DFT results

[r²SCAN] CrVN2 (P6_3/mmc, hexagonal): maximum on-site magnetic moment = 2.10 μB, magnetisation μ0M = 0.00 T, unsigned degree of spin polarisation at EF = 0.00 %, energy change from FM to the most stable non-FM ordering = -321 meV per magnetic atom
[r²SCAN+U] LMP (Cmcm, orthorhombic): theoretical smallest direct band-gap energy Eg,dir = 4.49 eV
[r²SCAN+rVV10] ScGaTeO6 (P321, trigonal): magnetic moment per atom = 0.00 μ_B/atom
[PBEsol] LiCu4O5 (I4/m, tetragonal): formation energy from the elements = -0.75 eV atom⁻¹